PtS2 (platinum sulfide) (space group Pbca, No. 61), two-dimensional structure, 1L by r²SCAN+rVV10 => VBM depth below vacuum 5.87 eV
In4GaAs2Sb3 (010) surface (space group Imm2, No. 44), 8.9 Å thin film by DFT-PBEsol => VBM depth below vacuum 4.56 eV
CsOsNO3 (010) surface (space group Pnma, No. 62), 10.9 Å thin film by r²SCAN+D3(BJ)-ATM => VBM depth below vacuum 7.10 eV
CuAsSe2 (100) surface (space group Pna2_1, No. 33), 11.4 Å thin film by HISS (remark: doubtful: the cell's symmetry or starting geometry may have kept it from a lower structure) => VBM depth below vacuum 5.30 eV
CaAl2Se4 (calcium aluminum selenide) (space group I422, No. 97), (100) slab, 7.4 Å thin film by WC => VBM depth below vacuum 6.21 eV
Y2ScGaN4 (space group C2/m), (010) surface, 8.1 Å film by DFT-HSE06 => VBM depth below vacuum 3.92 eV
K2SnBr4 (potassium tin bromide) (space group C2/m, No. 12), (110) slab, 8.1 Å thin film by DFT-r2SCAN => VBM depth below vacuum 6.12 eV
RbHS (space group Cmcm), (100) surface, 9.8 Å film by BLYP => VBM depth below vacuum 4.20 eV
KMg2Cd2As3 (potassium magnesium cadmium arsenide) (space group R-3m, No. 166), (11-20) slab, 8.8 Å thin film by HISS => VBM depth below vacuum 4.99 eV
SrTa2O6 (strontium tantalum oxide) (space group C2/m, No. 12), (010) slab, 5.8 Å thin film by DFT-r2SCAN => VBM depth below vacuum 6.66 eV
α-UO3 (10-10) surface (space group P-3m1, No. 164), 16.3 Å thin film by r²SCAN+D3(BJ) => VBM depth below vacuum 7.58 eV
Sr2MgBi2 intermetallic (space group Cmc2_1, No. 36), (110) slab, 9.4 Å thin film by optB88-vdW => VBM depth below vacuum 2.77 eV
Na3ScF6 (sodium scandium fluoride) (space group P2_1/c, No. 14), (001) slab, 16.2 Å thin film by r²SCAN+D3(BJ) => VBM depth below vacuum 7.92 eV
CdZn2S3 (cadmium zinc sulfide) (space group Imm2, No. 44), (100) slab, 5.8 Å thin film by DFT-PBEsol => VBM depth below vacuum 5.94 eV
Mg2AgInS4 (magnesium silver indium sulfide) (space group Cm, No. 8), (010) slab, 4.1 Å thin film by HSEsol => VBM depth below vacuum 6.62 eV
LuAgTe2 (space group P-3m1), (10-10) surface, 11.1 Å film by DFT-HSE06 => VBM depth below vacuum 5.50 eV